Computed values

[HSE06 ΔSCF] SiO2 on Si(001) (model 2), Si atom (bonded to 1 H at 1.48 Å, 1 O at 1.62 Å and 2 Si at 2.30 to 2.31 Å; bonded to the added H; 2.3 Å into the Si from the interface) at a regular Si-Si bond with added H (charge 0; spin moment 1 μB; 1.8 Å into the Si from the interface) in a stack (remark: atoms' shifts narrowly missed their lab check; one small model of the interface; the mean of any spin-split line; atoms move off their sites; the passivant doesn't stay bonded at the defect; the named bond stays whole, and another breaks; the frozen core made Si's shifts 12% too large in test molecules): binding-energy shift of the Si 2p photoemission line from its mean position in the defect-free Si interior = 0.67 eV